Calculated properties

When an O atom (bonded to 3 In and 1 Ga; 3.33 Å from the defect) at an O vacancy (charge 0; the missing O was bonded to 3 In; nearest metals In at 1.8 Å, In at 2.3 Å, In at 2.3 Å, Ga at 3.6 Å and Zn at 3.6 Å) in amorphous InGaZnO4 of low density (5.53 g/cm³) is calculated with r²SCAN (remark: not checked against measurements; a learned potential made the glass; with the core hole its sign may differ), the initial-state O 1s core-level binding energy shift relative to the O average in the defect-free film is 0.56 eV and the initial-state O 1s core-level binding energy shift relative to the same atom in the defect-free structure is -0.23 eV.